Simulation summary

PET-OMAD-S (machine-learned potential) gives GaAlNP [R3m] a cell volume per atom of 15.2 Å3/atom.